DFT results

Crystal  Case  Theory  Remark  Result
a-HfO$_2$ with an OH site density of 6.7 sites/nm²  reaction O-H* + HfCp(NMe2)3 → O-Hf(C5H5)(NMe2)2* + HNMe2 (HfCp(NMe2)3 = (cyclopentadienyl)tris(dimethylamido)hafnium) at a full inhibitor layer of octylphosphonic acid (bound by OctPO3H2 + OH* → PC8H17O3* + H* + H2O; 5.0 per nm²), less one molecule per cell,, 1.19 nm² cell  ωB97M-V//r2SCAN+rVV10  not checked against measurements; from a constrained structure, not a true saddle; one patch of a glass that a learned potential made; the reference layer relaxed to a lower form  transition-state energy relative to the separated reactants 6.48 eV; reaction barrier from the adsorbed state 7.36 eV; increase in TS energy caused by the inhibitor, relative to the uninhibited surface, each at its best site 8.29 eV
bare Cu(111)  reaction Al(iBu)3 → C12H26Al* + H* (by C-H scission; Al(iBu)3 = triisobutylaluminium) at a full inhibitor layer of aniline (bound by aniline → C6H6N* + ½ H2; 5.4 per nm²), less one molecule per cell,, 1.48 nm² cell  r2SCAN+rVV10  not checked against measurements  transition-state energy relative to the separated reactants 0.94 eV; reaction barrier from the adsorbed state 1.60 eV; increase in TS energy caused by the inhibitor, relative to the uninhibited surface, each at its best site 1.87 eV; ΔE, separated reactants → adsorbed products 0.39 eV